r2SCAN gives the (11-20) surface of Ir3Co4 (R-3m) (3.9 Å film) a surface energy of 2.65 J/m².

MACE-MPA-0 (machine-learned potential) gives the LaZnPO (100) surface (P4/nmm) (thickness t = 10.0 Å) a surface energy of 0.90 J/m².

PET-MAD-S 1.6 (machine-learned potential) gives the (010) surface of VW2GeSi5 (Fmm2) (20.4 Å film) a surface energy of 2.36 J/m².

CHGNet 0.3.0 (machine-learned potential) predicts that the beta-SnTe (11-20) surface (thickness t = 13.3 Å) has a surface energy of 0.10 J/m².

EAM (force field) predicts that the Ti4TaAl5 (101) surface (P4/mmm) (thickness t = 8.3 Å) has a surface energy of 1.22 J/m².

r2SCAN predicts that the (110) surface of Ag2GeSbS4 (Pmn21) (10.3 Å film) has a surface energy of -0.03 J/m².

HSE06 gives the MgRhPdZn (110) surface (F-43m) (thickness t = 4.3 Å) (remark: doubtful: it includes the strain energy of another functional's geometry) a surface energy of 1.47 J/m².

PET-OMat-S (machine-learned potential) gives the MgScIrNi (110) surface (F-43m) (thickness t = 4.4 Å) a surface energy of 1.35 J/m².

HSE06 gives the BaGaAl (11-20) surface (P-6m2) (thickness t = 8.9 Å) (remark: doubtful: it includes the strain energy of another functional's geometry) a surface energy of 0.86 J/m².

PBEsol predicts that the NpOS (100) surface (P4/nmm) (thickness t = 5.6 Å) has a surface energy of 1.09 J/m².

r2SCAN+SOC gives the (110) surface of Pd2Bi (Cmc21) (10.1 Å film) (remark: doubtful: it includes the strain energy of another functional's geometry) a surface energy of 0.51 J/m².

vdW-DF2 gives the Mg4La2PtAg (110) surface (Amm2) (thickness t = 7.8 Å) (remark: doubtful: it includes the strain energy of another functional's geometry) a surface energy of 1.04 J/m².

HSE06 gives the Hf2Ti4In2C (101) surface (I4/mmm) (thickness t = 19.6 Å) (remark: doubtful: it includes the strain energy of another functional's geometry) a surface energy of 1.70 J/m².

BEEF-vdW predicts that the Ir3Co (11-20) surface (R-3m) (thickness t = 5.4 Å) (remark: doubtful: it includes the strain energy of another functional's geometry) has a surface energy of 2.87 J/m².

r2SCAN+D3(BJ)-ATM gives the ZnAlPS (11-20) surface (R3m) (thickness t = 17.2 Å) a surface energy of 0.91 J/m².

PET-MAD-S 1.6 (machine-learned potential) predicts that the (001) surface of WP4 (C2/c) (10.9 Å film) has a surface energy of 1.16 J/m².